{"formula": "beta-ZrF4 (-111)", "case": "top Zr atom (originally bonded to 6 F) carrying 1 CO, surface unit cell of 1.80 nm²", "xc": "r2SCAN+rVV10", "Bader charge of the Zr atom [e]": 2.88, "total Bader charge of the ligands [e]": 0.06, "outward displacement of the Zr atom [Å]": 0.07, "length of the Zr atom's shortest bond to the surface [Å]": 2.03, "number of the Zr atom's remaining bonds to the surface": 5}